crystal; case; functional; remark; result
an isolated pair of neutral Co and Kr atoms; lowest electronic state found, positive if the Kr end is positive; scalar-relativistic r2SCAN; -; "dipole moment (2 Å apart) 3.24 D; dipole moment (2.2 Å apart) 2.98 D; dipole moment (2.4 Å apart) 2.61 D; dipole moment (2.6 Å apart) 2.17 D; dipole moment (2.8 Å apart) 1.73 D"
isolated neutral He–Tl atom pair; lowest-lying state found, taken as positive with the positive pole at Tl; scalar-relativistic r2SCAN; -; "dipole moment (0.8 Å apart) -2.54 D; dipole moment (0.9 Å apart) -3.06 D; dipole moment (1 Å apart) -3.18 D; dipole moment (1.1 Å apart) -3.01 D; dipole moment (1.2 Å apart) -2.72 D; dipole moment (1.3 Å apart) -2.41 D"
gaseous WOCl2; -; PBE0-D3(BJ); a ground state's spin is unsure; "dipole moment 0.73 D; HOMO energy -6.88 eV; calculated HOMO-LUMO gap 3.46 eV; zero-point energy 13.6 kJ/mol; standard entropy at 298 K 343 J/(mol K)"
isolated neutral Al–W atom pair; lowest-lying state found, taken as positive with the positive pole at W; scalar-relativistic r2SCAN; -; "dipole moment (0.6 Å apart) 3.63 D; dipole moment (0.7 Å apart) 3.75 D; dipole moment (0.8 Å apart) 2.67 D; dipole moment (0.9 Å apart) 1.58 D; dipole moment (1 Å apart) 1.12 D; dipole moment (1.1 Å apart) 2.16 D"